DFT results

formula & symmetry & system & method & result \\
\hline
RuWO$_4$(010) slab & No. 65 & 13.7 Å slab & DFT (PBE) & theoretical band gap 0.00 eV \\
VTaC2 & P4/mmm & (110) surface, 6.5 Å film & DFT (PBE) & γ$_{surf}$ 1.42 J m⁻² \\
VNb$_2$N$_3$ & No. 31 & $\mathrm{v_{N}}^{×}$ (next to 4 Nb and 2 V), supercell size: 24 atoms & DFT (PBE) & M$_{tot}$ per cell 1.071 μ_B; maximum site-projected spin moment 0.399 μ_B \\
Zn$_3$CdMg$_2$O$_6$ & No. 156 & $\mathrm{Cd_{Mg}}^{×}$ (site 1 of 2), 36-site supercell, all Δμ = 0 relative to the elemental phases & MACE-MPA-0 (machine-learned potential) & formation energy 3.29 eV \\
YScN2 & P3m1 & Hf substituting for Y (site 1 of 3), 1 in 9 & SevenNet-l3i5 (machine-learned potential) & substitution energy -1.00 eV \\
Cd$_2$Pb$_2$SSe$_3$ & No. 6 & - & DFT (PBE) & ΔE$_f$ -0.51 eV atom⁻¹ \\
MoTiSe$_4$ & No. 187 & $\mathrm{S_{Se}}$ (next to 3 Mo), 1 out of 16 & rev-vdW-DF2 & DOS near E$_F$ (about ±0.4 eV) 0.274 states/eV per atom \\
NiPdSi$_2$(010) slab & No. 31 & 10.7 Å slab & r2SCAN meta-GGA & DOS near E$_F$ (about ±0.2 eV) 0.298 states/eV per atom \\